First-principles data

Rb2GeH5F (I4mm, no. 107), on the lattice of Rb2SiH5F by HSE06 => mean NN distance 1.968 Å, Ge-site bond length averaged over the 6 nearest neighbours 1.712 Å
MgZnSSe (R3m, no. 160), +2% biaxial strain in the (10-10) plane by PBEsol => min. optical phonon freq. at Γ (imag. as negative) 67.88 cm⁻¹
Zn2SiS4 (I-42d, no. 122) by PBEsol => volume 19.6 Å3/atom
Cd6SnSSe6 (R3m, no. 160) by LDA => density of states within about 0.4 eV of the Fermi energy 0.142 states/eV per atom
zinc-blende manganese telluride by LDA (remark: not the ground state) => Debye temperature derived from elastic moduli 135.5 K [experiment: MnTe (P63/mmc): Debye temperature = 166 K (calorimetric, from heat capacity at 80 to 100 K)]
Sc2BiSb (P-6m2, no. 187) by r2SCAN-L => density of states within about 0.4 eV of the Fermi energy 0.245 states/eV per atom
Cu4Cd2SnSiS2Se6 (Cm, no. 8), +1% uniaxial strain along [001] by r²SCAN => volume 22.7 Å3/atom
TaMoN2 (Pmm2, no. 25), Pmm2 order with 17% unlike pairs by LDA (remark: doubtful: it includes the strain energy of another functional's geometry) => E_form -1.15 eV atom⁻¹